1. Sc5Pb3 in P63/mcm: r2SCAN meta-GGA (remark: the magnetic order is undecided) net magnetic moment 0.1 μB per atom
2. cobalt gold oxide (CoAu2O5) in P-1, triclinic: r2SCAN meta-GGA (remark: the magnetic order is undecided) net magnetic moment 0.4 μB per atom
3. BeCu2GeSe4 in I-42m, tetragonal: HSE06 hybrid DFT net magnetic moment 0.0 μB per atom
4. yttrium nickel boride (Y3Ni13B2) in P6/mmm, hexagonal: r2SCAN meta-GGA (remark: the magnetic order is undecided) net magnetic moment 0.0 μB per atom [experimental value: Y3Ni13B2 (phase not stated): saturation moment per atom 0.0139 μB (5 K, in 5 T, weak ferromagnetism)]